Calculated properties

| Compound | Space group | Method | Plasma frequency [eV] | Rms Fermi velocity [×10⁵ m/s] | Resistivity times mean free path [×10⁻¹⁶ Ω m²] | Spin polarisation of current [%] |
|---|---|---|---|---|---|---|
| Ba2B12H12 | Fm-3 | r²SCAN | 1.36 | 1.39 | 41.8 | 53 |